{"formula": "PtSiGe", "sg": "P42/mmc", "xc": "DFT (r2SCAN)", "remark": "doubtful", "relative energy vs. P4/nmm ordering [meV atom⁻¹]": 44.40}
{"formula": "CoAlGe", "sg": "I-4m2", "xc": "MACE-MPA-0 (machine-learned potential)", "relative energy vs. P4/nmm ordering [meV atom⁻¹]": -48.47}
{"formula": "AlGaSnBi2", "sg": "I-4m2", "xc": "r²SCAN-L", "remark": "doubtful: it includes the strain energy of another functional's geometry", "relative energy vs. P4/nmm ordering [meV atom⁻¹]": -1.155}